DFT results

Task: estimate the r²SCAN result for Sr3As2 (P-3m1) (remark: doubtful: it relaxed to a cell whose proportions differ from the given one's by over 8%).
Answer: electron effective mass 0.65 m_e

Task: estimate the r²SCAN+D3(BJ) result for SNF$_{3}$ (Pnma, no. 62) (P = 2 GPa).
Answer: electron effective mass 0.78 m_e

Task: estimate the HSE06 result for Li$_{2}$MgSiS$_{4}$ (I$\bar{4}$, no. 82) ((001) biaxial strain, ε = +2%).
Answer: electron effective mass 0.48 m_e

Q: What does GGA-PBEsol give for Li2Al2SeS3 (P1) (P1 order with 58% unlike pairs) (remark: doubtful: it relaxed to a cell whose proportions differ from the given one's by over 8%)?
A: The electron effective mass is 0.30 m_e.

Q: What does HSEsol+SOC give for Pb3O4 (Pbam) (+1% uniaxial strain along [100], other dimensions held)?
A: The electron effective mass is 0.45 m_e.

Task: estimate the r²SCAN+rVV10 result for Ca$_{2}$CrO$_{3}$Cl (P4/nmm, no. 129) (remark: doubtful).
Answer: electron effective mass 0.64 m_e

Task: estimate the r²SCAN result for In$_{5}$AlP$_{6}$ (Pm, no. 6).
Answer: electron effective mass 0.11 m_e

Q: What does HSE06 give for YAB (YAl$_{3}$B$_{4}$O$_{12}$) (P = 12 GPa)?
A: The electron effective mass is 1.82 m_e.